Computed values

TaCr2B4 (Immm, #71), lattice fixed to that of VCr2B4 by GGA-PBEsol -> density of states within about 0.2 eV of the Fermi level 0.556 states/eV per atom
GeSiO4 (Cmmm) by CHGNet 0.3.0 (machine-learned potential) -> volume 9 Å³/atom
Co6NiTa2V2 (P3m1, #156) by r²SCAN -> density of states within about 0.4 eV of the Fermi level 0.869 states/eV per atom
B2 NiMn (Pm-3m), -2% uniaxial strain along [001] by MEAM (force field) -> energy relative to the unstrained cell -1.401 meV/atom, uniaxial stress, positive in tension 1.565 GPa